{"compound": "gas-phase OA reaction Ir(hfac)(CO) + CH₄ ⟶ IrH(hfac)(CH₃)(CO)", "system": "hfac: hexafluoroacetylacetonate", "method": "r2SCAN-D4//ωB97X-D3(BJ)", "remark": "the same calculation in ωB97M-V missed its lab check on activation energies", "ΔH_TS (298 K, singlet, step 2 of 2, vs. separated reactants) [kJ/mol]": -101.3}
{"compound": "gas-phase ligand-exchange reaction PtHCl(CO)₂ + SiH₄ → PtH₂(CO)₂ + SiH₃Cl", "method": "PBE0-D3(BJ)//ωB97X-D3(BJ)", "remark": "not checked against measurements", "ΔH_TS (298 K, singlet, step 1 of 2, vs. separated reactants) [kJ/mol]": 58.4}
{"compound": "gas-phase ligand exchange MoO2(acac)2 + BH3 → MoH(O)2(acac) + BH2OC(CH3)(CHC(CH3)(O))", "system": "acac: acetylacetonate", "method": "r2SCAN-D4//ωB97X-D3(BJ)", "remark": "not checked against measurements", "ΔH_TS (298 K, singlet, step 2 of 2, vs. separated reactants) [kJ/mol]": 3.1}
{"compound": "the gas-phase ligand exchange Cu(dmap)2 + SiH2I2 → Cu(dmap)I + SiH2IOCH(CH2N(CH3)2)(CH3)", "system": "dmap: 1-dimethylamino-2-propoxide", "method": "PBE0-D3(BJ)//ωB97X-D3(BJ)", "remark": "not checked against measurements; part of the path wasn't followed, so the barrier may be higher", "transition-state enthalpy at 298 K (relative to the separated reactants, doublet path) [kJ/mol]": -60.0}
{"compound": "gas-phase reaction of RuCl₄ with N₂H₄ giving the oxidative-addition product Ru(NH₂)₂Cl₄", "method": "r2SCAN-D4//ωB97X-D3(BJ)", "remark": "the same calculation in ωB97M-V missed its lab check on activation energies; a ground state's spin is unsure; spin-contaminated", "enthalpy of the activated complex at 298 K relative to the separated-reactant asymptote (triplet route, elementary step 2 of 2) [kJ/mol]": -26.3}
{"compound": "Pt(CH₂CHCH₂)₂ + SiH₃N(CH₃)₂ → Pt(CH₂CHCH₂)(N(CH₃)₂) + SiH₃CH₂CHCH₂ (ligand exchange, gas phase)", "method": "ωB97M-V//ωB97X-D3(BJ)", "remark": "not checked against measurements", "ΔH_TS (298 K, singlet, step 1 of 2, vs. separated reactants) [kJ/mol]": 89.9}
{"compound": "gas-phase chlorination of allyl(dicarbonyl)cyclopentadienylmolybdenum by BCl₃, giving dicarbonylchlorido(cyclopentadienyl)molybdenum and BCl₂CH₂CHCH₂", "method": "r2SCAN-D4//ωB97X-D3(BJ)", "remark": "not checked against measurements", "ΔH_TS (298 K, singlet, step 1 of 2, vs. separated reactants) [kJ/mol]": 58.2}
{"compound": "gas-phase oxygen transfer Ru(CH3)Cp(CO) + N2O → RuO(CH3)Cp(CO) + N2", "method": "ωB97M-V//ωB97X-D3(BJ)", "remark": "this method missed its lab check on activation energies; one step's saddle wasn't found in DFT; a far lower saddle may exist", "enthalpy of the activated complex at 298 K relative to the separated-reactant asymptote (triplet route, elementary step 1 of 2) [kJ/mol]": 125.9}
{"compound": "the gas-phase oxidative addition Ru(CH2CHCHCH2)(CO)2 + CH4 → RuH(CH2CHCHCH2)(CH3)(CO)2", "method": "ωB97M-V//ωB97X-D3(BJ)", "remark": "this method missed its lab check on activation energies", "ΔH_TS (298 K, singlet, step 2 of 2, vs. separated reactants) [kJ/mol]": 54.7}
{"compound": "gas-phase ligand exchange Sc(Me-amd)Cp2 + SiH3N(CH3)2 → Sc(N(CH3)2)Cp2 + SiH3N(C(CH3)(NCH3))(CH3)", "system": "Me-amd: N,N'-dimethylacetamidinate", "method": "r2SCAN-D4//ωB97X-D3(BJ)", "remark": "not checked against measurements", "ΔH_TS (298 K, singlet, step 2 of 2, vs. separated reactants) [kJ/mol]": 65.2}
{"compound": "the gas-phase silylation Ir(hfac)(CO)2 + Si2H6 → Ir(SiH3)(CO)2 + SiH3OC(CF3)(CHC(CF3)(O))", "system": "hfac: hexafluoroacetylacetonate", "method": "ωB97M-V//ωB97X-D3(BJ)", "remark": "not checked against measurements", "ΔH_TS (298 K, singlet, step 1 of 2, vs. separated reactants) [kJ/mol]": 69.8}
{"compound": "the gas-phase ligand exchange Co(EtCp)2 + AlH3 → CoH(EtCp) + AlH2(EtCp)", "method": "r2SCAN-D4//ωB97X-D3(BJ)", "remark": "not checked against measurements", "transition-state enthalpy (298 K, doublet, step 2 of 2) relative to infinitely separated reactants [kJ/mol]": -46.3}
{"compound": "gas-phase addition of BCl₃ to VOCl₃ to form V(BCl₂O)Cl₄", "method": "PW6B95-D3(BJ)//ωB97X-D3(BJ)", "remark": "not checked against measurements", "ΔH_TS (298 K, singlet, step 2 of 2, vs. separated reactants) [kJ/mol]": 43.6}
{"compound": "gas-phase reaction SiHCl(NH₂)₂ + NH₃ → SiH(NH₂)₃ + HCl", "method": "r2SCAN-D4//ωB97X-D3(BJ)", "remark": "the same calculation in ωB97M-V missed its lab check on activation energies", "ΔH_TS (298 K, singlet, step 1 of 2, vs. separated reactants) [kJ/mol]": 15.6}
{"compound": "the gas-phase protolysis Ru(Me-amd)2(CO)2 + HCl → Ru(Me-amd)Cl(CO)2 + HMe-amd", "system": "HMe-amd: N,N'-dimethylacetamidine, Me-amd: N,N'-dimethylacetamidinate", "method": "PBE0-D3(BJ)//ωB97X-D3(BJ)", "remark": "the same calculation in ωB97M-V missed its lab check on activation energies; DFT didn't confirm the whole path", "ΔH_TS (298 K, singlet, step 2 of 2, vs. separated reactants) [kJ/mol]": -23.3}
{"compound": "gas-phase ligand exchange MoCp2Cl2 + AlH3 → MoHCpCl2 + AlH2Cp", "method": "ωB97M-V//ωB97X-D3(BJ)", "remark": "not checked against measurements", "ΔH_TS (298 K, singlet, step 1 of 2, vs. separated reactants) [kJ/mol]": 83.1}
{"compound": "gas-phase formation of Ir(SiCl₃)(CO)₃ and SiCl₄ from IrCl(CO)₃ and Si₂Cl₆ by silylation", "method": "PBE0-D3(BJ)//ωB97X-D3(BJ)", "remark": "not checked against measurements", "ΔH_TS (298 K, singlet, step 1 of 2, vs. separated reactants) [kJ/mol]": 95.6}
{"compound": "gas-phase reaction RuCl₂(CO)₃ + N₂H₄ → Ru(NH₂NH)Cl(CO)₃ + HCl", "method": "PBE0-D3(BJ)//ωB97X-D3(BJ)", "remark": "the same calculation in ωB97M-V missed its lab check on activation energies", "ΔH_TS (298 K, singlet, step 2 of 2, vs. separated reactants) [kJ/mol]": -46.5}
{"compound": "gas-phase ligand-exchange reaction WH₂F₄ + AlH₃ → WH₃F₃ + AlH₂F", "method": "CCSD(T)//ωB97X-D3(BJ)", "remark": "not checked against measurements; part of the path wasn't followed, so the barrier may be higher; its basis overbinds saddles with such heavy atoms, so the barrier is probably too low", "activation enthalpy ΔH‡ at 298 K relative to separated reactants (singlet pathway) [kJ/mol]": -63.2}
{"compound": "the gas-phase protolysis Pt(CH3)3Cp + HI → Pt(CH3)2CpI + CH4", "method": "r2SCAN-D4//ωB97X-D3(BJ)", "remark": "the same calculation in ωB97M-V missed its lab check on activation energies", "ΔH_TS (298 K, singlet, step 2 of 2, vs. separated reactants) [kJ/mol]": 76.2}
{"compound": "gas-phase ligand transfer V(N(CH₃)₂)4 + AlH₃ -> VH(N(CH₃)₂)3 + AlH₂(N(CH₃)₂)", "method": "ωB97M-V//ωB97X-D3(BJ)", "remark": "not checked against measurements", "transition-state enthalpy (298 K, doublet, step 1 of 2) relative to infinitely separated reactants [kJ/mol]": -18.0}
{"compound": "gas-phase ligand-exchange reaction HfF₄ + BCl₃ → HfClF₃ + BCl₂F", "method": "r2SCAN-D4//ωB97X-D3(BJ)", "remark": "not checked against measurements", "ΔH_TS (298 K, singlet, step 1 of 2, vs. separated reactants) [kJ/mol]": -13.4}
{"compound": "the gas-phase ligand exchange ReF6 + BH3 → ReHF5 + BH2F", "method": "PW6B95-D3(BJ)//ωB97X-D3(BJ)", "remark": "not checked against measurements; strong spin-orbit coupling is left out", "transition-state enthalpy (298 K, doublet, step 2 of 2) relative to infinitely separated reactants [kJ/mol]": -44.2}
{"compound": "gas-phase ligand exchange NbH3Cp2 + AlH3 → NbH4Cp + AlH2Cp", "method": "PBE0-D3(BJ)//ωB97X-D3(BJ)", "remark": "not checked against measurements", "ΔH_TS (298 K, singlet, step 1 of 2, vs. separated reactants) [kJ/mol]": 59.7}